DFT results

| Compound | Space group | Functional | Result | lab value |
|---|---|---|---|---|
| Hf₃Nb₂Si₃ | P6₃/mcm, no. 193 | PBE | density ρ 9.50 g/cm³; decomposition energy ΔE_d (compound minus competing phases) -27 meV/atom; cohesive energy of the solid 6.63 eV per atom; electronic DOS g(E_F) 0.62 per eV per atom | - |
| B₃Nb₄Rh₃ | Pm3̄m, no. 221 | r2SCAN | density ρ 8.51 g/cm³; decomposition energy ΔE_d (compound minus competing phases) 512 meV/atom; cohesive energy of the solid 6.29 eV per atom; electronic DOS g(E_F) 0.89 per eV per atom | - |
| NTeU | P4/nmm, no. 129 | r2SCAN | density ρ 9.60 g/cm³; decomposition energy ΔE_d (compound minus competing phases) -54 meV/atom; cohesive energy of the solid 5.62 eV per atom; electronic DOS g(E_F) 0.55 per eV per atom | density = 10.24 g/cm³ (PbFCl type, measured directly, not X-ray density, direct density measurement) |
| CsTlSn2Te6 | P31 | r2SCAN | atomic volume 41.6 Å³ per atom | - |
| Nb₂P₂Rb₂S₁₁ | P2₁/m, no. 11 | DD-r2SCANH with spin-orbit coupling | smallest vertical gap relative to the band gap E_g, both from DD-r2SCANH 0.00 eV | - |
| NaO₆RuTe | R3, no. 146 | r2SCAN | largest site-resolved magnetic moment 1.47 Bohr magnetons; saturation magnetisation μ_0M_s 0.00 T; magnetic energy difference ΔE = E_other − E_FM (lowest-energy other order) -33.6 meV per magnetic atom | - |
| Sc2(SO3)(SO4)2 | P-1 | r2SCAN | atomic volume 14.1 Å³ per atom | - |
| Br₂Ca₃Fe₂O₅ | Imm2, no. 44 | r2SCAN+U | atomic volume 16.1 Å³ per atom | - |
| Fe₃Li₃O₁₂Te₂ | P1, no. 1 | r2SCAN | density ρ 5.05 g/cm³; decomposition energy ΔE_d (compound minus competing phases) 40 meV/atom; cohesive energy of the solid 4.45 eV per atom | - |
| Ag₅RbTe₃ | P4/mmm, no. 123 | r2SCAN+rVV10 | computed band gap E_g 0.00 eV | - |
| LaLuO₃ (lanthanum lutetium oxide) | R3c, no. 161 | r2SCAN | atomic volume 15.0 Å³ per atom | - |
| Ga₄O₈V | C2/m, no. 12 | r2SCAN+U | density ρ 5.31 g/cm³; decomposition energy ΔE_d (compound minus competing phases) -2 meV/atom | - |
| Sr2MgIrO6 | Fm-3m | r2SCAN | density ρ 6.60 g/cm³; cohesive energy of the solid 5.26 eV per atom | - |
| BaLuF5 | C2/c | PBE | atomic volume 15.1 Å³ per atom | - |
| Li₂MnSb | Fm3̄m, no. 225 | PBE | atomic volume 17.0 Å³ per atom | - |
| Bi2Th3O7Se2 | P4/nmm | r2SCAN+rVV10 | atomic volume 17.8 Å³ per atom | - |